DFT results

Within r²SCAN, an O atom (of a hydroxyl; neighbours Ga at 1.87 Å (which has 4 O), Zn at 2.00 Å (4 O); H at 1.001 Å; 1.0 Å from the defect) at interstitial H (charge -1; as a hydroxyl; nearest metals Ga at 2.5 Å, Zn at 2.5 Å, In at 3.0 Å, In at 3.0 Å and Ga at 3.0 Å) in amorphous In-Ga-Zn oxide (In:Ga:Zn = 1:3:6) (remark: not checked against measurements; a learned potential made the glass; it may ionize in a larger cell; metals trap two of the electrons, and in HSE06 such forms are almost never as stable as charge +1; without the cell's charged background, about 0.2 eV higher per unit of positive charge; with the core hole its sign may differ) is found to have an O 1s BE shift (initial state only) vs. mean O BE of the defect-free film of 0.30 eV and an initial-state O 1s core-level binding energy shift relative to the same atom in the defect-free structure of -0.02 eV.
An O atom (bonded to 2 In and 1 Ga; 2.82 Å from the defect) at interstitial H (charge +1; as a hydroxyl; nearest metals Ga at 2.3 Å, In at 2.6 Å, In at 2.7 Å, In at 2.9 Å and In at 2.9 Å) in amorphous InGaZnO_x (In/Ga/Zn molar ratio 2/3/1) was studied in r²SCAN (remark: not checked against measurements; a learned potential made the glass; without the cell's charged background, about 0.2 eV higher per unit of positive charge; with the core hole its sign may differ), where its O 1s BE shift (initial state only) vs. mean O BE of the defect-free film equals 0.15 eV and its initial-state O 1s core-level binding energy shift relative to the same atom in the defect-free structure equals 0.00 eV.
Within r²SCAN, an O atom (bonded to 3 In and 1 Zn; 3.15 Å from the defect) at an O vacancy (charge 0; the missing O was bonded to 2 In and 1 Zn; nearest metals In at 2.0 Å, Zn at 2.3 Å, In at 2.6 Å, Zn at 2.6 Å and In at 3.0 Å) in amorphous InGaZnO_x (In/Ga/Zn molar ratio 2/1/3) (remark: not checked against measurements; a learned potential made the glass; it may ionize in a larger cell; with the core hole its sign may differ) is found to have an O 1s BE shift (initial state only) vs. mean O BE of the defect-free film of 0.14 eV and an initial-state O 1s core-level binding energy shift relative to the same atom in the defect-free structure of 0.00 eV.
An O atom (bonded to 2 Ga and 1 Zn; 3.84 Å from the defect) at an O vacancy (charge 0; the missing O was bonded to 2 Ga and 1 Zn; nearest metals Ga at 1.2 Å, Ga at 1.6 Å, Zn at 2.1 Å, Zn at 2.8 Å and Ga at 3.2 Å) in amorphous Ga-Zn oxide (Ga:Zn = 1:1) was studied in r²SCAN (remark: not checked against measurements; a learned potential made the glass; with the core hole its sign may differ), where its O 1s BE shift (initial state only) vs. mean O BE of the defect-free film equals -0.21 eV and its initial-state O 1s core-level binding energy shift relative to the same atom in the defect-free structure equals -0.05 eV.
Within r²SCAN, an O atom (neighbours Ga at 1.83 Å (which has 4 O), Ga at 1.89 Å (4 O), In at 2.18 Å (4 O); 3.29 Å from the defect) at interstitial H (charge -1; as H on metal; nearest metals In at 1.8 Å, Ga at 2.5 Å, Ga at 2.7 Å, Ga at 2.9 Å and Ga at 3.0 Å) in amorphous indium gallium oxide with an atomic In:Ga ratio of 1:5 (remark: not checked against measurements; a learned potential made the glass; usually not the lowest form at this charge; without the cell's charged background, about 0.2 eV higher per unit of positive charge; with the core hole its sign may differ) is found to have an O 1s BE shift (initial state only) vs. mean O BE of the defect-free film of -0.19 eV and an initial-state O 1s core-level binding energy shift relative to the same atom in the defect-free structure of 1.11 eV.
Within r²SCAN, an O atom (bonded to 1 Ga and 3 Zn; 3.36 Å from the defect) at an O vacancy holding one H (charge +1; as H on metal; the missing O was bonded to 1 Ga and 2 Zn; nearest metals Zn at 1.7 Å, Zn at 1.9 Å, Ga at 2.4 Å, Zn at 2.8 Å and Zn at 2.8 Å) in amorphous gallium zinc oxide with an atomic Ga:Zn ratio of 1:5 (remark: not checked against measurements; a learned potential made the glass; without the cell's charged background, about 0.2 eV higher per unit of positive charge; with the core hole its sign may differ) is found to have an O 1s BE shift (initial state only) vs. mean O BE of the defect-free film of 0.52 eV and an initial-state O 1s core-level binding energy shift relative to the same atom in the defect-free structure of 0.03 eV.
Within r²SCAN, an O atom (bonded to 2 In and 2 Zn; 3.86 Å from the defect) at interstitial H (charge +1; as a hydroxyl; nearest metals Zn at 2.4 Å, In at 2.6 Å, In at 2.8 Å, In at 2.9 Å and In at 3.0 Å) in amorphous indium zinc oxide with an atomic In:Zn ratio of 2:1 (remark: not checked against measurements; a learned potential made the glass; the structure isn't a minimum in HSE06; without the cell's charged background, about 0.2 eV higher per unit of positive charge; with the core hole its sign may differ) is found to have an O 1s BE shift (initial state only) vs. mean O BE of the defect-free film of -0.12 eV and an initial-state O 1s core-level binding energy shift relative to the same atom in the defect-free structure of 0.02 eV.
An O atom (bonded to 1 Ga and 2 Zn; 3.16 Å from the defect) at an O vacancy (charge +2; the missing O was bonded to 1 In and 2 Ga; nearest metals Ga at 2.0 Å, In at 2.4 Å, Ga at 3.0 Å, Ga at 3.1 Å and Ga at 3.2 Å) in amorphous InGaZnO_x (In/Ga/Zn molar ratio 1/2/1) was studied in r²SCAN (remark: not checked against measurements; a learned potential made the glass; without the cell's charged background, about 0.2 eV higher per unit of positive charge; with the core hole its sign may differ), where its O 1s BE shift (initial state only) vs. mean O BE of the defect-free film equals -0.11 eV and its initial-state O 1s core-level binding energy shift relative to the same atom in the defect-free structure equals 0.12 eV.
Within r²SCAN, an O atom (bonded to 1 Ga and 3 Zn; 3.19 Å from the defect) at an O vacancy with one H 3.0 Å away (charge -1; as H on metal; the missing O was bonded to 2 Ga and 2 Zn; the metals nearest to the vacant site are Ga at 1.1 Å, Ga at 1.7 Å, Zn at 2.5 Å, Ga at 3.2 Å and Zn at 3.4 Å) in amorphous gallium zinc oxide with an atomic Ga:Zn ratio of 2:1 (remark: not checked against measurements; a learned potential made the glass; metals trap two of the electrons; includes a lasting rearrangement of the glass; without the cell's charged background, about 0.2 eV higher per unit of positive charge; with the core hole its sign may differ) is found to have an O 1s BE shift (initial state only) vs. mean O BE of the defect-free film of 0.22 eV and an initial-state O 1s core-level binding energy shift relative to the same atom in the defect-free structure of 0.51 eV.
Within r²SCAN, an O atom (bonded to 1 In, 1 Ga and 1 Zn; 3.13 Å from the defect) at an O vacancy holding one H (charge -1; as H on metal; the missing O was bonded to 1 In, 1 Ga and 2 Zn; nearest metals Ga at 1.9 Å, Zn at 2.1 Å, In at 2.4 Å, Zn at 2.6 Å and In at 3.3 Å) in amorphous InGaZnO_x (In/Ga/Zn molar ratio 1/1/4) (remark: not checked against measurements; a learned potential made the glass; it may ionize in a larger cell; metals trap two of the electrons, and in HSE06 such forms are almost never as stable as charge +1; without the cell's charged background, about 0.2 eV higher per unit of positive charge; with the core hole its sign may differ) is found to have an O 1s BE shift (initial state only) vs. mean O BE of the defect-free film of -0.27 eV and an initial-state O 1s core-level binding energy shift relative to the same atom in the defect-free structure of -0.02 eV.
An O atom (bonded to 1 In and 3 Zn; 1.93 Å from the defect) at interstitial H (charge -1; as a hydroxyl; nearest metals Zn at 2.2 Å, Zn at 2.3 Å, Zn at 2.4 Å, Zn at 2.4 Å and Zn at 2.5 Å) in amorphous indium zinc oxide with an atomic In:Zn ratio of 1:5 was studied in r²SCAN (remark: not checked against measurements; a learned potential made the glass; metals trap two of the electrons, and in HSE06 such forms are almost never as stable as charge +1; includes a lasting rearrangement of the glass; without the cell's charged background, about 0.2 eV higher per unit of positive charge; with the core hole its sign may differ), where its O 1s BE shift (initial state only) vs. mean O BE of the defect-free film equals 0.26 eV and its initial-state O 1s core-level binding energy shift relative to the same atom in the defect-free structure equals -0.49 eV.
An O atom (bonded to 1 In and 3 Zn; 3.26 Å from the defect) at an O vacancy (charge +2; the missing O was bonded to 2 In and 2 Zn; nearest metals In at 2.4 Å, In at 2.4 Å, Zn at 2.5 Å, Zn at 2.5 Å and Zn at 2.8 Å) in amorphous indium zinc oxide with an atomic In:Zn ratio of 1:2 was studied in r²SCAN (remark: not checked against measurements; a learned potential made the glass; includes a lasting rearrangement of the glass; without the cell's charged background, about 0.2 eV higher per unit of positive charge; with the core hole its sign may differ), where its O 1s BE shift (initial state only) vs. mean O BE of the defect-free film equals 0.00 eV and its initial-state O 1s core-level binding energy shift relative to the same atom in the defect-free structure equals 0.14 eV.